Simulation summary

Task: estimate the DFT-r2SCAN result for the (010) surface of Nb7B6C3 (Cmmm).
Answer: r2SCAN molecular adsorption energy of H2O -0.80 eV

Q: What does DFT-r2SCAN give for GdAu(010) (No. 63)?
A: The r2SCAN molecular adsorption energy of H2O is -0.91 eV.

Q: What does DFT-r2SCAN give for ZrTiN2(10-14) (No. 166)?
A: The r2SCAN molecular adsorption energy of H2O is -0.71 eV.

Q: What does DFT-r2SCAN give for ZrNi4Pd(111) (No. 216)?
A: The r2SCAN molecular adsorption energy of H2O is -0.71 eV.

Task: estimate the DFT-r2SCAN result for Pd4Se(112) (No. 114).
Answer: r2SCAN molecular adsorption energy of H2O -0.48 eV

Q: What does DFT-r2SCAN give for NdNiIn4(010) (No. 63)?
A: The r2SCAN molecular adsorption energy of H2O is -0.89 eV.

Q: What does DFT-r2SCAN give for Bi5Se5S2(001) (No. 12)?
A: The r2SCAN molecular adsorption energy of H2O is -0.39 eV.

Q: What does DFT-r2SCAN give for DyFe6Ge6(010) (No. 63)?
A: The r2SCAN molecular adsorption energy of H2O is -0.94 eV.

Task: estimate the DFT-r2SCAN result for Ti6Sn2As(11-21) (No. 189).
Answer: r2SCAN molecular adsorption energy of H2O -0.95 eV

Task: estimate the DFT-r2SCAN result for ZrPtZn(001) (No. 63).
Answer: r2SCAN molecular adsorption energy of H2O -1.02 eV

Q: What does DFT-r2SCAN give for TiTa2Mo(110) (No. 216)?
A: The r2SCAN molecular adsorption energy of H2O is -0.88 eV.

Task: estimate the DFT-r2SCAN result for the (010) surface of V2Mn3Ga (Cmmm).
Answer: r2SCAN molecular adsorption energy of H2O -0.78 eV

Q: What does DFT-r2SCAN give for V3PdCu(001) (No. 129)?
A: The r2SCAN molecular adsorption energy of H2O is -0.56 eV.

Q: What does DFT-r2SCAN give for Nb6InBi(211) (No. 200)?
A: The r2SCAN molecular adsorption energy of H2O is -0.96 eV.

Task: estimate the DFT-r2SCAN result for Mn4N3(100) (No. 139).
Answer: r2SCAN molecular adsorption energy of H2O -0.43 eV

Task: estimate the DFT-r2SCAN result for the (201) surface of Na3SnSb3 (Cm).
Answer: r2SCAN molecular adsorption energy of H2O -0.58 eV